| crystal | symmetry | case | functional | remark | result |
|---|---|---|---|---|---|
| Y2Pt2In3 | #12 | neutral V_Y, 28-atom cell, from the pure elements | r²SCAN | - | energy of formation 3.11 eV |
| Cs3RbTeSSe4 | #8 | - | MACE-MPA-0 (machine-learned potential) | - | volume per atom 41.0 Å³/atom |
| Sc4Sb3AsO12 | #160 | - | MS2 | doubtful: it includes the strain energy of another functional's geometry | mixing enthalpy with respect to R3m ScAsO3 and R3m ScSbO3 2.155 meV per atom |
| TaNiGa | #187 | - | PET-OMat-S (machine-learned potential) | - | lowest zone-center optical phonon frequency (negative if imaginary) 101.3 cm⁻¹ |
| Sb3AsTe3 | #12 | neutral Sb_As, 42-atom cell | rVV10 | - | D(E) averaged from about 0.4 eV below to about 0.4 eV above EF 0.184 states/eV per atom |
| CoCr2Se4 | #12 | - | HSE06 | - | D(E) averaged from about 0.2 eV below to about 0.2 eV above EF 0.205 states/eV per atom; spin polarisation of the electronic states near the Fermi level 87.76 %; max. atomic spin moment ms 3.136 Bohr magnetons |
| SrNiGe2 | #65 | (100) surface plane, 8.3 Å film | HSEsol | - | D(E) averaged from about 0.2 eV below to about 0.2 eV above EF 0.431 states/eV per atom |
| manganese orthogermanate (Mn2GeO4) | - | thin (010)-oriented layer, about 14 Å thick, with Mg for the outermost Mn | PBEsol | - | electron work function 3.73 eV |